intermediate in the aqueous oxidation of the Si-Si bond of SiH(OH)-Si on an edge of a ten-atom cage cut from silicon and capped with H, as on a (100) face (a cluster model of silicon) by H2O2 with HCl, 3 further explicit waters, etchant at 1 mol/L, its parts already together, multistep oxidation; at this point: adduct by B3LYP-D4/C-PCM → Si–Si(leaving group) distance 2.364 Å
non-crystalline In-Zn oxide of metal composition In:Zn = 2:1, O atom (bonded to 1 In and 3 Zn; 3.53 Å from the defect) at an O vacancy (charge +2; the missing O was bonded to 2 In and 1 Zn; nearest metals In at 2.4 Å, Zn at 2.6 Å, In at 2.8 Å, In at 3.0 Å and In at 3.1 Å) by r²SCAN (remark: such values missed their lab check; a learned potential made the glass) → nuclear quadrupole coupling constant C_Q of ¹⁷O -1.24 MHz, quadrupolar asymmetry parameter η_Q 0.29
perovskite SrZrO3 with 2 Bi for Sr and 1 Sr vacancy in 8 formula units, lowest arrangement found, stress-free, space group Pm, pseudocubic axes a ≤ b ≤ c by LDA (remark: not checked against measurements) → unit-cell dimension a 4.042 Å, b-axis length 4.043 Å, c-axis length 4.067 Å, volume per f.u. 66.46 Å3, mean interoctahedral B–X–B bond angle 153.1 degrees, maximum deviation from 90° of the angles between lattice vectors 0.3 degrees
clean (-111)-oriented monoclinic ZrO2 surface, Cl atom (in Cl5W; bonded to W; Cl-W 2.27 Å; one of 2 alike) of reacted WCl6 (split into Cl5W (on O and Zr) and Cl (on Zr)), θ = 0.75 nm⁻² by HSE06 ΔSCF on r2SCAN+rVV10 geometries (remark: not checked against measurements; other products may be lower; less sure, as electrons probably drifted into a level that the hole pulls down) → E_B(Cl 2p3/2) − E_B(Cl 2p3/2, Cl bonded to W in WCl6 gas) -0.96 eV
non-crystalline Ga-Zn oxide of metal composition Ga:Zn = 1:1, O atom (bonded to 2 Ga and 1 Zn; 3.06 Å from the defect) at an O vacancy (charge +2; the missing O was bonded to 2 Ga and 1 Zn; nearest metals Ga at 2.0 Å, Ga at 2.1 Å, Zn at 2.5 Å, Ga at 3.3 Å and Ga at 3.4 Å) by HSE06 on r2SCAN geometries (remark: such values missed their lab check; a learned potential made the glass) → nuclear quadrupole coupling constant C_Q of ¹⁷O 6.01 MHz
regular O atom (as a self-trapping site) near the interface of amorphous HfO2 on amorphous InGaZn4O7, at a depth of 3.6 Å in amorphous HfO2 from interface 2, 3-fold coordinated by Hf by HSE06 (remark: one site in one model; the glass itself may hold the carrier; not converged with the cell's size; this method missed its lab check; includes rebonding) → mass-weighted distortion ΔQ (+2/+1) 9.2 amu^½ Å
h-BN-like AlN with 33.3% Y substitution on the cation sublattice, layers constrained to be planar, in-plane lattice fixed to that of wurtzite (0001) at -1% biaxial strain, one Al32Y16N48 special quasirandom structure by PBEsol (remark: not checked against measurements) → film energy relative to the wurtzite-type film 353.1 meV per formula unit
freestanding (-111)-oriented monoclinic Hf0.5Zr0.5O2 (P21/c) thin film with a thickness of 6 cation layers, Hf and Zr in alternate planes, bare, doped with 1 N for O and 1 F for O per 44 Å² cell, dopants in the middle layers by LDA on r2SCAN+rVV10 geometries (remark: not checked against measurements) → E_sol(N), HF and NH3 consumed, H2O released 1.597 eV per N, unsigned change in vacuum-level step relative to the undoped film 0.13 eV
NiSi2 [Fm-3m], interstitial Sb by optB86b-vdW on r2SCAN geometries (remark: not checked against measurements; it pushes an atom of Si off its site) → Sb defect formation energy (reference: elemental bulk Sb) 5.41 eV
sphalerite-type ZnO with La occupying 4.17% of the cation sublattice and compensating vacancies occupying 2.08% of it, zero pressure, one Zn45La2O48 SQS by r²SCAN (remark: not checked against measurements) → total energy difference with respect to the wurtzite phase 16.1 meV per formula unit
amorphous Al2O3 on amorphous InGa3Zn2O8, interstitial O (charge 0; 2.9 Å into the amorphous Al2O3 from the interface; nearest its centre are O at 0.0 Å, O at 1.5 Å and Al at 2.1 Å) in a stack by PBEsol on HSE06 geometries (remark: atoms' shifts narrowly missed their lab check; one small model of the interface; includes a wider rearrangement of the stack) → defect-induced O 1s core-level binding energy shift (initial-state approximation, mean of 2 atoms at 2.6 Å from the defect centre) -0.41 eV, defect-induced chemical shift of the oxygen 1s binding energy (initial state, one atom, lower-valued of 2 environments at 2.9 Å from the defect centre) -0.24 eV, initial-state ΔBE(O 1s) due to the defect (single atom, higher ΔBE of 2 site types 2.9 Å from defect center) -0.08 eV, defect-induced chemical shift of the aluminum 2p binding energy (initial state, one atom, lower-valued of 2 environments at 2.9 Å from the defect centre) -0.17 eV, initial-state ΔBE(Al 2p) due to the defect (single atom, higher ΔBE of 2 site types 2.9 Å from defect center) 0.16 eV, initial-state In 3d XPS shift produced by the defect at a single atomic site 3.3 Å from its center -0.13 eV
reaction Mo((CH3)3CN)2(N(CH3)2)2(g) + 2 SiH4(g) → MoSi2(s) + 2 (CH3)3CNH2(g) + 2 CH3NCH2(g) + 3 H2(g) by r2SCAN+rVV10//rev-vdW-DF2 (remark: this method missed its lab check, putting depositions too far uphill) → ΔE_elec of reaction -1.00 eV, Gibbs free energy of reaction at 200 °C and 1 bar partial pressure of each gas -3.53 eV, Gibbs free energy of reaction at 300 °C and 1 bar partial pressure of each gas -4.04 eV, Gibbs free energy of reaction at 400 °C and 1 bar partial pressure of each gas -4.56 eV
Fd-3m Si_(1−x)Be_x with x = 0.781% (3.9×10²⁰ substitutional Be atoms per cm³), neutral dopants in a periodic supercell, undoped r2SCAN lattice parameters, without SOC by LAK on r2SCAN geometries (remark: not checked against measurements) → change in energy with doping of the lowest level arising from valence band edge splitting -0.375 eV, share of the valence-band-edge spectral weight in the lowest split level 15 %, shift caused by doping in the second lowest of the levels split from the top of the valence band 0.156 eV, spectral weight carried by the second-lowest component of the split valence band maximum 84 %
GaN [P63mc], interstitial Na at the threading mixed (a+c) dislocation, Burgers vector 1/3⟨11-23⟩, line along [0001], glide plane (1-100), lowest core structure found, one defect per 10.4 Å of line by r²SCAN (remark: this method missed its lab check in Si; the core shifts or is rebuilt, so it depends on the defects' spacing; may not be converged with the cell's size) → defect–dislocation binding energy for q = +1, positive for attraction 2.91 eV
gas-phase dissociative ionization e⁻ + IrCp(vtms)(CO) → Ir(vtms)(CO) + Cp⁺ + 2 e⁻, vtms: vinyltrimethylsilane by B2GP-PLYP-D3(BJ)//ωB97X-D3(BJ) (remark: not checked against measurements) → reaction threshold energy from thermochemistry at 0 K 12.52 eV
otherwise saturated Cl/Si(001)-(2×1) surface, reaction I* + H* → HI(g) (recombinative desorption) at the two atoms of one dimer (Ge-I and Ge-H), 2.36 nm² supercell by rev-vdW-DF2//r2SCAN+rVV10 (remark: r2SCAN+rVV10 missed its lab check on barriers) → activation energy 1.44 eV, transition-state energy relative to the adsorbed products 0.13 eV, overall barrier E_b (biggest climb from any state to a downstream state, up to and including desorption) 2.10 eV